DFT results

compound & system & functional & remark & solute-induced increase in specific grain boundary resistance [fΩ m²] & specific resistance (resistance × area) [fΩ m²] & mean electron reflection probability [%] & Landauer conductance divided by cross-sectional area [×10¹⁵ S/m²] \\
\hline
Ag at the Σ3 (112)[1-10] symmetric tilt grain boundary (coherent twin) in bcc W & solute in place of W, solute density per area 8.13 nm⁻² & r2SCAN + Landauer transport & this method missed its lab check on pure metals' clean boundaries; the solute changed the boundary's structure; may not be converged & 0.488 & 1.48 & 55.4 & 0.3735 \\
nitrogen-containing Σ = 3 (111)[1-10] symmetrical tilt (coherent twin) boundary in face-centred cubic Ir & interstitial site, solute coverage 1.3 atoms/nm² & r2SCAN + Landauer transport & this method missed its lab check on pure metals' clean boundaries; may not be converged & 0.0792 & 0.177 & 25.1 & 1.417 \\
Mg occupying Si sites at the (113) twin plane in C54 TiSi2 & 1.4 solutes/nm², a < b < c setting & LAK + Landauer transport & the same calculation in r2SCAN missed its lab check on pure metals' clean boundaries; may not be converged & 0.15 & 1.81 & 52.2 & 0.2890 \\
Ni at the symmetric tilt GB in hcp Ru with boundary plane (20-21) and tilt axis [1-210] & solute in place of Ru, solute density per area 4.18 nm⁻² & LAK + Landauer transport & the same calculation in r2SCAN missed its lab check on pure metals' clean boundaries; may not be converged & 0.237 & 0.703 & 51.4 & 0.7314 \\
fcc Cu Σ7(321)[-111] symmetric tilt GB with Ru solute & solute in place of Cu, solute density per area 1.05 nm⁻² & PBEsol + Landauer transport & the same calculation in r2SCAN missed its lab check on pure metals' clean boundaries; what a magnetic solute adds depends strongly on the functional; the functionals differ on the solute's moment; may not be converged; its magnetic state is unsure & 0.172 & 0.327 & 27.2 & 0.8333 \\
Ni at the Σ3 (112) symmetric tilt boundary with a [1-10] tilt axis in fcc aluminum & interstitial site, solute coverage 5.12 atoms/nm² & r2SCAN + Landauer transport & this method missed its lab check on pure metals' clean boundaries; may not be converged & 0.225 & 0.564 & 44.4 & 0.7873 \\
Ag impurity at the bcc Mo Σ5 (310)[001] symmetric tilt GB & solute in place of Mo, solute density per area 6.37 nm⁻² & LAK + Landauer transport & the same calculation in r2SCAN missed its lab check on pure metals' clean boundaries; may not be converged & 0.882 & 1.59 & 65.2 & 0.4116 \\
Σ7(321)[-111] symmetric tilt GB of CsCl-type NiAl with Ru replacing Ni & areal solute density 3.26 atoms/nm² & PBEsol + Landauer transport & the same calculation in r2SCAN missed its lab check on pure metals' clean boundaries; may not be converged & 0.214 & 0.923 & 49.2 & 0.5331 \\